DFT results

Calculations on neutral Mo_Te (next to 3 Mo) in ordered W₀.₂₅Mo₀.₇₅SeTe [Imm2, orthorhombic] (24-atom cell) with rVV10 yield a computed widest DOS gap near the Fermi level EF of 0.324 eV and a computed HOMO-LUMO energy gap ΔEHL of 0.000 eV.

With DFT-HSE06, we obtain for Y₂Sc₂AlN₅ [Cm, monoclinic] a computed widest DOS gap near the Fermi level EF of 1.448 eV and a computed HOMO-LUMO energy gap ΔEHL of 1.448 eV.